- Mg14SnZn (space group P-6m2, no. 187): DFT (r2SCAN) imaginary part of the interband dielectric function at 3 eV 3.6, imaginary part of the interband dielectric function at 5 eV 0.70
- Au12Ba2Pd5 (space group R-3m, no. 166): DFT (r2SCAN) imaginary part of the interband dielectric function at 0.5 eV 59, imaginary part of the interband dielectric function at 0.75 eV 26, imaginary part of the interband dielectric function at 1 eV 21, imaginary part of the interband dielectric function at 1.25 eV 21, imaginary part of the interband dielectric function at 1.5 eV 20, imaginary part of the interband dielectric function at 2 eV 16
- O6Sr2TaZr (space group C2/m, no. 12): DFT (r2SCAN) imaginary part of the interband dielectric function at 3 eV 0.20, imaginary part of the interband dielectric function at 5 eV 0.38
- Mg14NiZr (space group P-6m2, no. 187): DFT (r2SCAN) imaginary part of the interband dielectric function at 3 eV 9.5, imaginary part of the interband dielectric function at 5 eV 2.0
- Y2ScAlO (space group P4/mmm): DFT (r2SCAN) imaginary part of the interband dielectric function at 0.5 eV 1.1, imaginary part of the interband dielectric function at 0.75 eV 4.8, imaginary part of the interband dielectric function at 1 eV 17, imaginary part of the interband dielectric function at 1.25 eV 22, imaginary part of the interband dielectric function at 1.5 eV 25, imaginary part of the interband dielectric function at 2 eV 27
- EuCoOS (space group P63mc): DFT (r2SCAN) imaginary part of the interband dielectric function at 3 eV 1.5, imaginary part of the interband dielectric function at 5 eV 4.4
- Au2Ga2Y (space group P4/nmm, no. 129): DFT (r2SCAN) imaginary part of the interband dielectric function at 3 eV 11, imaginary part of the interband dielectric function at 5 eV 6.8
- Al14Ni (space group P4_2/mnm, no. 136): DFT (r2SCAN) imaginary part of the interband dielectric function at 0.5 eV 324, imaginary part of the interband dielectric function at 0.75 eV 189, imaginary part of the interband dielectric function at 1 eV 129, imaginary part of the interband dielectric function at 1.25 eV 78, imaginary part of the interband dielectric function at 1.5 eV 50, imaginary part of the interband dielectric function at 2 eV 25
- Al2MgPd (space group Cmcm, no. 63): DFT (r2SCAN) imaginary part of the interband dielectric function at 3 eV 15, imaginary part of the interband dielectric function at 5 eV 4.4
- Ag2InMgS4 (space group I-4, no. 82): DFT (r2SCAN) imaginary part of the interband dielectric function at 3 eV 0.92, imaginary part of the interband dielectric function at 5 eV 4.1
- AlMnNi2 (space group Fm-3m, no. 225): DFT (r2SCAN) imaginary part of the interband dielectric function at 3 eV 7.8, imaginary part of the interband dielectric function at 5 eV 6.5
- Ca2Pd6SiB (space group R-3m): DFT (r2SCAN) imaginary part of the interband dielectric function at 3 eV 8.8, imaginary part of the interband dielectric function at 5 eV 4.9
- Cu4Ga3NiY2 (space group P-4m2, no. 115): DFT (r2SCAN) imaginary part of the interband dielectric function at 0.5 eV 107, imaginary part of the interband dielectric function at 0.75 eV 55, imaginary part of the interband dielectric function at 1 eV 34, imaginary part of the interband dielectric function at 1.25 eV 22, imaginary part of the interband dielectric function at 1.5 eV 15, imaginary part of the interband dielectric function at 2 eV 11
- AsMnRu2 (space group Fm-3m, no. 225): DFT (r2SCAN) imaginary part of the interband dielectric function at 3 eV 23, imaginary part of the interband dielectric function at 5 eV 9.5
- AuBa2Ni2 (space group Immm, no. 71): DFT (r2SCAN) imaginary part of the interband dielectric function at 3 eV 9.6, imaginary part of the interband dielectric function at 5 eV 5.8
- Ca3Ga8In3 (space group Immm, no. 71): DFT (r2SCAN) imaginary part of the interband dielectric function at 3 eV 19, imaginary part of the interband dielectric function at 5 eV 4.5
- CuGa3Ni4 (space group P4/mmm, no. 123): DFT (r2SCAN) imaginary part of the interband dielectric function at 3 eV 7.2, imaginary part of the interband dielectric function at 5 eV 12
- Ag4Cu5 (space group I4/mmm, no. 139): DFT (r2SCAN) imaginary part of the interband dielectric function at 3 eV 4.0, imaginary part of the interband dielectric function at 5 eV 4.7
- Al6AuGd2Si4 (space group R-3m, no. 166): DFT (r2SCAN) imaginary part of the interband dielectric function at 0.5 eV 16, imaginary part of the interband dielectric function at 0.75 eV 19, imaginary part of the interband dielectric function at 1 eV 14, imaginary part of the interband dielectric function at 1.25 eV 14, imaginary part of the interband dielectric function at 1.5 eV 17, imaginary part of the interband dielectric function at 2 eV 19
- GaLa3Ru3 (space group Cmcm, no. 63): DFT (r2SCAN) imaginary part of the interband dielectric function at 3 eV 17, imaginary part of the interband dielectric function at 5 eV 7.3
- Cu12Ga3Ge (space group P4/mmm, no. 123): DFT (r2SCAN) imaginary part of the interband dielectric function at 0.5 eV 52, imaginary part of the interband dielectric function at 0.75 eV 35, imaginary part of the interband dielectric function at 1 eV 15, imaginary part of the interband dielectric function at 1.25 eV 12, imaginary part of the interband dielectric function at 1.5 eV 11, imaginary part of the interband dielectric function at 2 eV 10
- Pd6In2Te (space group P-62m): DFT (r2SCAN) imaginary part of the interband dielectric function at 3 eV 9.2, imaginary part of the interband dielectric function at 5 eV 5.3
- Ag4Cu3 (space group I4/mmm, no. 139): DFT (r2SCAN) imaginary part of the interband dielectric function at 3 eV 3.8, imaginary part of the interband dielectric function at 5 eV 4.2
- Ca5YSe6 (space group C2/m): r²SCAN+rVV10 imaginary part of the interband dielectric function at 0.5 eV 0.32, imaginary part of the interband dielectric function at 0.75 eV 0.09, imaginary part of the interband dielectric function at 1 eV 0.03, imaginary part of the interband dielectric function at 1.25 eV 0.06, imaginary part of the interband dielectric function at 1.5 eV 0.15, imaginary part of the interband dielectric function at 2 eV 0.19
- B2InRu5Zr2 (space group P4/mbm, no. 127): DFT (r2SCAN) imaginary part of the interband dielectric function at 3 eV 23, imaginary part of the interband dielectric function at 5 eV 13
- Mg4NbPd5 (space group P4/mmm, no. 123): DFT (r2SCAN) imaginary part of the interband dielectric function at 3 eV 8.7, imaginary part of the interband dielectric function at 5 eV 6.4
- Cu3Pt5 (space group P1, no. 1): DFT (r2SCAN) imaginary part of the interband dielectric function at 0.5 eV 129, imaginary part of the interband dielectric function at 0.75 eV 95, imaginary part of the interband dielectric function at 1 eV 77, imaginary part of the interband dielectric function at 1.25 eV 57, imaginary part of the interband dielectric function at 1.5 eV 40, imaginary part of the interband dielectric function at 2 eV 23
- Bi2LaRh (space group P4/nmm, no. 129): r²SCAN+rVV10 imaginary part of the interband dielectric function at 3 eV 10, imaginary part of the interband dielectric function at 5 eV 8.5
- C2GeInMn4 (space group P-6m2, no. 187): DFT (r2SCAN) imaginary part of the interband dielectric function at 0.5 eV 50, imaginary part of the interband dielectric function at 0.75 eV 41, imaginary part of the interband dielectric function at 1 eV 25, imaginary part of the interband dielectric function at 1.25 eV 20, imaginary part of the interband dielectric function at 1.5 eV 27, imaginary part of the interband dielectric function at 2 eV 28
- La5ZnTe4 (space group I4/m): r²SCAN+rVV10 imaginary part of the interband dielectric function at 3 eV 5.0, imaginary part of the interband dielectric function at 5 eV 7.5
- CuPt5Y6 (space group Immm, no. 71): DFT (r2SCAN) imaginary part of the interband dielectric function at 3 eV 5.6, imaginary part of the interband dielectric function at 5 eV 13
- Al2Ge3La2 (space group C2/m, no. 12): DFT (r2SCAN) imaginary part of the interband dielectric function at 0.5 eV 31, imaginary part of the interband dielectric function at 0.75 eV 18, imaginary part of the interband dielectric function at 1 eV 15, imaginary part of the interband dielectric function at 1.25 eV 16, imaginary part of the interband dielectric function at 1.5 eV 17, imaginary part of the interband dielectric function at 2 eV 17